ωB97M-V/SMD//B3LYP-D4 with no outer waters gives the ligand exchange reaction [Ni(H2O)6]²⁺ + C6H5N3 → [Ni(C6H5N3)(H2O)5]²⁺ + H2O in water (ligand, in any protonation state: benzotriazole) (remark: this method missed its lab check; the method's mean absolute error on like measurements is 8.1 log units) a base-10 logarithm of the binding constant K at 25 °C of 1.9 and a ΔrG° at 25 °C of -10.7 kJ/mol.
optB88-vdW//r2SCAN+rVV10 gives the reaction RuCpEt(CO)2 → C9H9O2Ru* + H* (by C-H scission; RuCpEt(CO)2 = dicarbonyl(cyclopentadienyl)(ethyl)ruthenium) at a full inhibitor layer of acetic acid (bound by AcOH → C2H3O2* + ½ H2; 7.6 per nm²) on clean Ru(0001) surface (cell footprint 1.57 nm²) (remark: not checked against measurements; from a constrained structure, not a true saddle; the inhibitors move aside, over an unknown barrier) a ΔE‡ relative to the separated reactants of 3.33 eV, a reaction barrier from the adsorbed state of 3.93 eV and a transition-state destabilization by the inhibitor (positive if raised), inhibited minus uninhibited surface at their respective best sites of 5.56 eV.
binary-encounter-Bethe (BEB) theory on Hartree-Fock orbitals with an ωB97M-V threshold predicts that gaseous ReCl3 (name: rhenium trichloride) (remark: not checked against measurements; Hartree-Fock's electronic state may differ from DFT's) has an electron-impact ionisation rate coefficient for Maxwellian electrons at kT = 2 eV of 2.4e-16 m³/s, an electron-impact ionisation rate coefficient for Maxwellian electrons at kT = 3 eV of 2.2e-15 m³/s, an electron-impact ionisation rate coefficient for Maxwellian electrons at kT = 5 eV of 1.6e-14 m³/s and an electron-impact ionisation rate coefficient for Maxwellian electrons at kT = 10 eV of 9.1e-14 m³/s.
r²SCAN predicts that an O atom (bonded to 1 Ga and 2 Zn; 1.96 Å from the defect) at interstitial H (charge +1; as a hydroxyl; nearest metals Zn at 2.5 Å, Ga at 2.5 Å, Zn at 2.5 Å, Ga at 2.7 Å and Zn at 3.0 Å) in low-density amorphous structure of InGaZnO4 at 5.53 grams per cubic centimetre (remark: not checked against measurements; a learned potential made the glass; without the cell's charged background, about 0.2 eV higher per unit of positive charge; with the core hole its sign may differ) has an O 1s binding energy shift in the initial-state approximation, relative to the O mean in the pristine film of 0.41 eV and an initial-state oxygen 1s core-electron binding energy minus that of the same atom without the defect of 0.51 eV.
transition-state theory on optB88-vdW//r2SCAN+rVV10 predicts that RuO4 adsorbed on bare noncrystalline Al2O3 (cell footprint 1.11 nm²) (remark: not checked against measurements; one patch of a glass that a learned potential made) has an Arrhenius activation energy for molecular desorption (250 °C) of 1.34 eV, a log10 k_des (k_des in s⁻¹) for desorption of the intact molecule at 150 °C of 1.5, a log10 k_des (k_des in s⁻¹) for desorption of the intact molecule at 250 °C of 4.6, a log10 k_des (k_des in s⁻¹) for desorption of the intact molecule at 350 °C of 6.7 and a log10 k_des (k_des in s⁻¹) for desorption of the intact molecule at 450 °C of 8.1.
LDA gives polar orthorhombic HfO2 (space group 29) with a cation-site Zr fraction of 25% (unstressed, one Hf24Zr8O64 SQS, uniform polarization inversion, polar → tetragonal → reversed polar) (remark: the same calculation in r2SCAN+rVV10 missed its lab check; real films switch at far lower fields) an intrinsic coercive field for forward switching, from the steepest slope of the energy path of 17.1 MV/cm and an ideal coercive field from the steepest point of the switching energy profile, backward of 17.0 MV/cm.
transition-state theory on optB88-vdW//r2SCAN+rVV10 predicts that the reaction [C5H7O2]* + MoOF4 → F* + [C5H7O2]MoOF3* at a full inhibitor layer of acetylacetone (enol) (bound by Hacac → C5H7O2* + ½ H2; 3.3 per nm²) on bare Mo(110) (1.54 nm² cell, gas at 10 Pa) (remark: not checked against measurements; each molecule is taken to wait as the bound ion; from a constrained structure, not a true saddle; the adsorbed precursor is ionized, so this holds only at about one per cell; with estimated vibrations) has a log10 of the rate constant from the adsorbed state in s⁻¹ at 400 °C of 2.8.
LAK on r2SCAN geometries gives an In atom (bonded to 7 O at 2.16 to 2.42 Å) in amorphous mixed oxide of indium, gallium and zinc in the atomic proportions 10:1:1 (quenched structure 2, no defects) (remark: such values missed their lab check, which had only other elements; a learned potential made the glass) a QCC C_Q for In-115 of -131 MHz.
LAK + Boltzmann transport with a constant mean free path predicts that orthorhombic Sc5Re2C7 [Cmmm] (r2SCAN-optimized geometry with lattice parameters c < a < b) (remark: the same calculation in r2SCAN missed its lab check; so anisotropic that a polycrystal's value can lie far from the mean) has an apparent charge-carrier density from the modulus of the mean Hall constant at 295 K of 1.20 ×10²² cm⁻³ and a Hall mobility at 295 K normalized to a 1 nm mean free path of 1.90 cm²/Vs.
scalar-relativistic CCSD(T) gives a neutral O atom interacting with a neutral Os atom in vacuum (lowest-energy state found, with respect to the isolated atoms) (remark: not checked against measurements; lacks spin-orbit coupling, which matters here) a V(r = 0.8 Å) of 145.1 eV, a V(r = 0.9 Å) of 79.85 eV, a V(r = 1 Å) of 42.83 eV, a V(r = 1.1 Å) of 21.16 eV, a V(r = 1.2 Å) of 8.371 eV and a V(r = 1.3 Å) of 1.030 eV.
LAK + defect scattering theory gives off-center Si on the Zr site in orthorhombic zirconium monosilicide (ZrSi) [Cmcm] (remark: not checked against measurements) a direction-averaged residual resistivity per atomic percent in the dilute limit of 35.0 μΩ cm per at.%.
HSE06 predicts that N occupying the oxygen site in amorphous 1:4:1 In-Ga-Zn oxide (O site originally coordinated by two Ga at 1.81 and 1.87 Å and one Zn at 1.94 Å) (remark: a learned potential made the glass; not checked against measurements, and a related check on crystals missed; the RPA puts such levels lower in energy; one site in one model) has a (-/+) defect level below the bottom of the conduction band of 1.14 eV.
transition-state theory with Eckart tunneling on ωB97M-V//ωB97X-D3(BJ) gives the gas-phase conversion of MoF6 to Mo(OOH)F5 via protonolysis by H2O2 with release of HF (remark: this method missed its lab check on rates) a log10 of the per-collision reaction probability at 100 °C in the high-pressure limit of -12.9, a log10 of the per-collision reaction probability at 200 °C in the high-pressure limit of -11.2, a log10 of the per-collision reaction probability at 300 °C in the high-pressure limit of -10.0 and a log10 of the per-collision reaction probability at 400 °C in the high-pressure limit of -9.2.
RPBE//rev-vdW-DF2 predicts that the reaction CO* → C* + O* on Si-terminated CoSi2(111) precovered with 16.1 Si per nm² (1.12 nm² cell) (remark: not checked against measurements; the surface itself rearranges) has a reaction energy at infinite separation of the adsorbed species of 0.51 eV.
r²SCAN predicts that manganese at the coincidence-lattice interface of copper (111) with the (0001) face of β-phase Si3N4 (Γ = 1/0.50 atoms/nm², 9:1 interface supercell, twisted by 0°, Si3N4 lattice strained -0.3% and -0.3%) (remark: not checked against measurements; an idealized interface, with no sites tried inside the Si3N4; the conductor would break within itself first; the fracture surfaces are metastable; includes a transfer of charge that parted faces wouldn't have) has an E_seg^FS, solute from a bulk substitutional site in Cu to the Si3N4 fracture surface (negative = binding) of -1.17 eV.
r2SCAN+rVV10 gives the reaction HCl(g) → Cl(surface) + 1/2 H2(g) on Ir(111), with a quarter layer of O in fcc hollows (2×2), after adsorbing 3.9 Cl per nm² (simulation cell with a 1.02 nm² cross-section parallel to the surface) (remark: this method missed its lab check) an integral reaction energy at this coverage, averaged from zero coverage of -0.77 eV.
r2SCAN+rVV10 gives an N atom (in C6H18HfMgN3O; bonded to 2 C and Hf; one of 2 alike) of the adsorbed product of the step Mg-O-H* + Hf(NMe2)4 → Mg-O-Hf(NMe2)3* + HNMe2 (earlier: MgCp2 binds at O-H and loses Cp as CpH, then H2O replaces the grafted group's Cp with OH, releasing CpH) on α-cristobalite SiO2(101) with 4.9 Q³ silanols/nm² (adsorbate coverage of 0.61 per nm²) (remark: the product may have lower forms) a bond distance R(N–C) of 1.45 angstrom, a bond distance R(N–Hf) of 2.04 angstrom and a height h above the top non-H atom of the adsorbate-free slab of 4.7 angstrom.
B2GP-PLYP-D3(BJ)//ωB97X-D3(BJ) predicts that gaseous SiBr(NMe2)3 (name: bromotris(dimethylamino)silane) (remark: not checked against measurements) has a vertical ionization energy of 8.30 eV and an adiabatic ionization energy of 7.49 eV.
HSE06-D3(BJ)//r2SCAN+rVV10 predicts that the reaction H(g) + CH3* → CH4(g) (abstraction by a radical) at a surface Si atom on otherwise H-covered 4H-SiC(0001) (with an H-terminated Si neighbour, 0.98 nm² supercell) (remark: r2SCAN+rVV10 missed its lab check on barriers) has an energy barrier measured from the adsorbed state of 0.98 eV, a ΔETS with reactants at infinite separation as reference of 0.96 eV and a backward barrier from the adsorbed products of 1.85 eV.
CCSD(T)//ωB97X-D3(BJ) predicts that the gas-phase DEA reaction GaHI2 + e⁻ → GaHI + I⁻ (remark: not checked against measurements) has a thermodynamic threshold (T = 0 K) of 0.07 eV.
PBE0-D3(BJ) on r2SCAN+rVV10 geometries predicts that the reaction Ti-O + HF → Ti-F + H-O of one molecule with one Ti-O bond in non-crystalline TiO2 (one typical bond, r = 2.17 Å, θ(Ti–O–Ti) = 102°/112° to it, nearest neighbors of attacked Ti: 6 O, of leaving O: 3 Ti) (remark: a learned potential made the glass) has a computed HOMO–LUMO gap at Γ of the initial molecule-free cell of 4.96 eV.
DD-PBE0 on HSE06 geometries gives a defect pair of H at an interstitial site and H at an interstitial site in monoclinic hafnium oxide (charge +1, spin 1/2, about C1 symmetry, nucleus: Hf with 7 O at 2.05 to 2.26 Å, 5.64 Å from the atom with the most spin) (remark: hardly checked against measurements for such a metal; this charge is never the stable one; the orbital term is left out, and may be large; the isotropic part lacks core polarization) a ¹⁷⁷Hf isotropic hyperfine parameter a_iso of 15.9 MHz and a dipolar ¹⁷⁷Hf hyperfine coupling constant T (A∥ = a_iso + 2T) of -0.40 MHz.
ωB97M-V/SMD//B3LYP-D4 predicts that the aq. reaction producing CH3OH + Si(OH)4 from Si(OH)3(OCH3) + H2O (1 M undissociated species in pure water, implicit solvent only) (remark: checked against only a few measurements) has a ΔG of reaction (25 °C) of -9.3 kJ/mol and an Eel(products) − Eel(reactants) of 1.3 kJ/mol.
scalar-relativistic CCSD(T) gives an isolated pair of neutral Ne and Zr atoms (lowest electronic state found, relative to the separate atoms) (remark: not checked against measurements) a V(r = 0.7 Å) of 271.3 eV, a V(r = 0.8 Å) of 162.4 eV, a V(r = 1.1 Å) of 44.75 eV, a V(r = 1.2 Å) of 29.99 eV, a V(r = 1.3 Å) of 19.95 eV and a V(r = 1.4 Å) of 13.19 eV.